With DD-r²SCANH with spin-orbit coupling, we obtain for ZnAlAsS in R3m a computed energy band gap of 2.55 eV.
With r²SCAN+rVV10, we obtain for Laves phase CsBi2 a weighted surface energy of the Wulff shape of 0.31 J m-2, a relative area of the most exposed facet family in the Wulff construction of 66 %, an equilibrium morphology flatness of 1, a Wulff shape elongation of 1, a sphericity Ψ of the equilibrium particle shape of 0.97 and a formation energy E_f of 5 nm NPs of -0.313 eV per atom.
Calculations on a silicon-for-phosphorus substitution in indium aluminum phosphide InAl2P3 in Cmc2_1 with the study of a defect (r²SCAN, against HSE06's band edges) yield a ΔHf of the defect at EF = E_VBM + Eg/2 in its most favorable growth limit of 1.25 eV.
With r²SCAN, we obtain for a dilute Cu solute in rhenium boride Re3B4 in Cmcm a dissolution energy of copper of 2.39 eV, a ΔH_sol(Cu) at saturation of 2.39 eV, a ΔV per Cu atom of -1.2 Å3 and a change in heat of solution ΔH_sol on going from the elemental reference to saturation of 0.00 eV.